DFT results

r2SCAN+rVV10 run on pristine Cu(111), reaction Ru(acac)2(CO)2 → Ru(acac)(CO)2* + acac* (Ru(acac)2(CO)2 = bis(acetylacetonato)dicarbonylruthenium) at a full inhibitor layer of aniline (bound by aniline → C6H6N* + ½ H2; 5.4 per nm²), less one molecule per cell,, 1.48 nm² cell (remark: a surface atom is drawn up, over an unknown barrier; an unconfirmed saddle; the inhibitors move aside, over an unknown barrier) finished: transition-state Ru-O distance of the reacting pairs, shorter of the two = 2.11 Å, longer of the two reacting Ru-O distances at the TS = 2.76 Å, reacting Ru-Cu distance at the transition state = 2.47 Å, reacting O-Cu distance at the transition state = 1.99 Å
r2SCAN+rVV10 run on dried a-SiO2 with strained, exposed Si sites and 1.4 free OH/nm², reaction Ru(tmm)(CO)3 → Ru(tmm)(CO)2* + CO (Ru(tmm)(CO)3 = tricarbonyl(trimethylenemethane)ruthenium) at a full inhibitor layer of butanethiol (bound by BuSH → C4H9S* + H*; 0.7 per nm²), 1.45 nm² cell (remark: an unconfirmed saddle; one patch of a glass that a learned potential made; the slab has a lower form) finished: reacting Ru-O distance at the transition state = 2.67 Å, reacting Ru-C distance at the transition state = 2.82 Å